Simulation summary

An H on metal at an O vacancy holding one H (charge +1) in amorphous In-Ga-Zn oxide (In:Ga:Zn = 1:1:2) was studied in LAK on r2SCAN geometries (remark: such values missed their lab check, which had only other elements; a learned potential made the glass; some sites include a lasting rearrangement of the glass), where its ²H quadrupole coupling e²qQ/h (C_Q), average magnitude over 24 sites equals 0.057 MHz, its lowest absolute value of C_Q(²H) across 24 sites equals 0.035 MHz, its largest absolute ²H quadrupole coupling constant C_Q among 24 sites equals 0.085 MHz, its standard deviation (1σ) of the magnitude of the ²H quadrupolar coupling constant C_Q over 24 sites equals 0.015 MHz, its mean abs(C_Q) of ²H over 5 sites coordinated by 1 Ga and 1 Zn equals 0.070 MHz and its mean abs(C_Q) of ²H over 6 sites coordinated by 1 In and 1 Zn equals 0.046 MHz.
Within LAK on r2SCAN geometries, a hydroxyl's H at interstitial H (charge -1; with two electrons trapped on metals) in amorphous Ga-Zn mixed oxide with a molar Ga-to-Zn ratio of 1:5 (remark: such values missed their lab check, which had only other elements; a learned potential made the glass; some sites may ionize in a larger cell; most sites include a lasting rearrangement of the glass; most sites are probably less stable than at charge +1) is found to have an average absolute quadrupolar coupling constant C_Q of H-2, 20 sites with its O bonded to 3 Zn of 0.242 MHz.